Crystal  Space group  System  Theory  Remark  Heat of formation [eV atom⁻¹]  expt.
Au3Ag2In2Sn3  Pm  -  WC  doubtful: it includes the strain energy of another functional's geometry  -0.06  -
ZrTe$_{2}$O$_{8}$  -  two-dimensional crystal  r2SCAN  doubtful: it includes the strain energy of another functional's geometry  -1.51  -
NaCl (table salt)  -  -  PET-OMat-S+D3(BJ) (machine-learned potential)  -  -2.08  formation enthalpy = -97.69 kcal/mol
trigonal B$_{3}$AlIn$_{2}$N$_{6}$  #157  -  r2SCAN  -  -0.30  -
trigonal PbZn$_{3}$S$_{4}$  #156  -  PBEsol  -  -0.65  -
tetragonal TaW$_{2}$N$_{3}$  #139  -  PET-OMat-S (machine-learned potential)  -  -0.34  -
orthorhombic Cs$_{2}$S$_{3}$ (dicesium trisulfide)  #36  -  MACE-MPA-0+D3(BJ) (machine-learned potential)  -  -0.97  -
rhombohedral Os$_{2}$MgZn$_{4}$Ga  #166  -  r2SCAN  doubtful: it includes the strain energy of another functional's geometry  0.20  -
cubic Ti$_{3}$Ru$_{5}$  #229  -  r2SCAN  doubtful: it includes the strain energy of another functional's geometry  -0.47  -
NbO2  I41/amd  -  AM05  doubtful: it includes the strain energy of another functional's geometry  -2.49  NbO2 (I41/a): formation enthalpy = -796.2 kJ/mol, or -2.751 eV/atom (298 K)
cubic CoP (cobalt monophosphide)  #225  -  PET-OMat-S (machine-learned potential)  -  -0.07  CoP (rhomb, Pnma): formation enthalpy = -125.5 kJ/mol (298 K)
monoclinic HfZrO$_{4}$ (HZO)  #7  -  PBEsol  doubtful: it includes the strain energy of another functional's geometry  -3.60  -